Computed values

## CHCCHCHCO(a) → CCHCHCO(a) + CH(a) on the molybdenum (110) surface
harmonic transition-state theory on RPBE//rev-vdW-DF2 results
log10 k<sub>f</sub>(200 °C) in s⁻¹: 5.1
log10 k<sub>f</sub>(300 °C) in s⁻¹: 6.6
log10 k<sub>f</sub>(400 °C) in s⁻¹: 7.6
log10 k<sub>b</sub> (s⁻¹ per site, unit coverages) at 300 °C: 4.0

## reaction Rh(cod)(Cp)* + O* → Rh(cyclo[CCHCHCHCH])(cod)* + OH* on Rh(111), cod: 1,5-cyclooctadiene
harmonic transition-state theory on optB88-vdW//rev-vdW-DF2 results
remark: the same calculation in rev-vdW-DF2 missed its lab check on barriers
log10 of the forward rate constant in s⁻¹ at 200 °C, per site at unit coverages: 1.9
log10 of the forward rate constant in s⁻¹ at 300 °C, per site at unit coverages: 3.9
log10 of the forward rate constant in s⁻¹ at 400 °C, per site at unit coverages: 5.3
log10 k<sub>b</sub> (s⁻¹ per site, unit coverages) at 300 °C: -10.7